vdW-DF-cx run on B3 BeTe, point defect Br(Te), 1 in every 27 substituted (remark: doubtful: it includes the strain energy of another functional's geometry) finished: energy of substitution = 1.1 eV